Computed values

Task: estimate the r2SCAN + SOC result for monoclinic Rb2LiPaTe4 [No. 10].
Answer: r2SCAN gap with the coupling 0.71 eV

Task: estimate the r2SCAN + SOC result for rhombohedral C9H18AgClN6S3 [No. 161].
Answer: r2SCAN gap with the coupling 3.50 eV

Q: What does r2SCAN + SOC give for orthorhombic CsZnScSe3 [No. 63]?
A: The r2SCAN gap with the coupling is 1.90 eV.

Task: estimate the r2SCAN + SOC result for tetragonal RbTl2ZnBr5 [No. 140].
Answer: r2SCAN gap with the coupling 3.05 eV

Q: What does r2SCAN + SOC give for orthorhombic C8H17Cl4N3O4Sn [No. 46]?
A: The r2SCAN gap with the coupling is 4.11 eV.

Task: estimate the r2SCAN + SOC result for monoclinic SrCuPaS4 [No. 11].
Answer: r2SCAN gap with the coupling 0.54 eV

Q: What does r2SCAN + SOC give for triclinic C14H4Br10 [No. 2]?
A: The r2SCAN gap with the coupling is 2.66 eV.

Q: What does r2SCAN + SOC give for tetragonal AlNbO4 [No. 109]?
A: The r2SCAN gap with the coupling is 2.59 eV.

Task: estimate the r2SCAN + SOC result for monoclinic Tl2HfI2Br4 [No. 12].
Answer: r2SCAN gap with the coupling 2.73 eV

Task: estimate the r2SCAN + SOC result for orthorhombic Na4Ag2BiP [No. 38].
Answer: r2SCAN gap with the coupling 0.72 eV

Task: estimate the r2SCAN + SOC result for cubic pyrochlore Ca2Nb2O7.
Answer: r2SCAN gap with the coupling 1.97 eV
When Ca2Nb2O7 (phase not stated) is measured, the band gap is 4.3 eV (powder).

Q: What does r2SCAN + SOC give for HgGa2I2 [R-3m]?
A: The r2SCAN gap with the coupling is 0.28 eV.

Q: What does r2SCAN + SOC give for RbNa2InF6 [R3]?
A: The r2SCAN gap with the coupling is 5.92 eV.

Task: estimate the r2SCAN + SOC result for monoclinic CdZn2PBr3 [No. 6].
Answer: r2SCAN gap with the coupling 2.08 eV

Task: estimate the r2SCAN + SOC result for rhombohedral CsLi2LaI6 [No. 148].
Answer: r2SCAN gap with the coupling 3.22 eV

Task: estimate the r2SCAN + SOC result for orthorhombic Cs2CuNbS4 [No. 70].
Answer: r2SCAN gap with the coupling 1.93 eV

Task: estimate the r2SCAN + SOC result for C15H7BBr4F2N2 [C2/c].
Answer: r2SCAN gap with the coupling 1.71 eV

Q: What does r2SCAN + SOC give for monoclinic C15H14FeO4 [No. 9]?
A: The r2SCAN gap with the coupling is 2.68 eV.

Task: estimate the r2SCAN + SOC result for SrGa2I8 [C2/m].
Answer: r2SCAN gap with the coupling 2.38 eV

Task: estimate the r2SCAN + SOC result for PbInSeI [R3m].
Answer: r2SCAN gap with the coupling 0.28 eV

Q: What does r2SCAN + SOC give for monoclinic CsBiBeS3 [No. 11]?
A: The r2SCAN gap with the coupling is 1.66 eV.

Q: What does r2SCAN + SOC give for orthorhombic KNaSrBr4 [No. 74]?
A: The r2SCAN gap with the coupling is 4.63 eV.

Q: What does r2SCAN + SOC give for tetragonal ZrP2Se6 [No. 84]?
A: The r2SCAN gap with the coupling is 1.25 eV.

Q: What does r2SCAN + SOC give for triclinic C14H24N6Rb2 [No. 2]?
A: The r2SCAN gap with the coupling is 0.78 eV.

Task: estimate the r2SCAN + SOC result for monoclinic Ba4RhAsBr2 [No. 10].
Answer: r2SCAN gap with the coupling 1.11 eV

Q: What does r2SCAN + SOC give for Cs3Zn2PaO6 [P-3m1]?
A: The r2SCAN gap with the coupling is 2.58 eV.

Task: estimate the r2SCAN + SOC result for monoclinic C10H16O3 [No. 4].
Answer: r2SCAN gap with the coupling 4.43 eV

Q: What does r2SCAN + SOC give for tetragonal BaAc2BeS5 [No. 140]?
A: The r2SCAN gap with the coupling is 2.58 eV.

Q: What does r2SCAN + SOC give for monoclinic Sr2PH [No. 14]?
A: The r2SCAN gap with the coupling is 1.93 eV.

Task: estimate the r2SCAN + SOC result for triclinic CuGaIBr3 [No. 1].
Answer: r2SCAN gap with the coupling 2.09 eV

Q: What does r2SCAN + SOC give for rhombohedral Tl2CaSnO6 [No. 146]?
A: The r2SCAN gap with the coupling is 1.01 eV.

Task: estimate the r2SCAN + SOC result for triclinic C16H28N6O16U2 [No. 2].
Answer: r2SCAN gap with the coupling 1.83 eV